Computed values

| crystal | case | method | remark | ¹⁷O quadrupole coupling C_Q (eQV_zz/h) [MHz] |
|---|---|---|---|---|
| amorphous InGaZnO4 of low density (5.24 g/cm³) | O atom (bonded to 1 In, 1 Ga and 1 Zn at 1.85 to 2.08 Å), defect-free, quenched sample 4 | LAK on r2SCAN geometries | such values missed their lab check; a learned potential made the glass | 5.06 |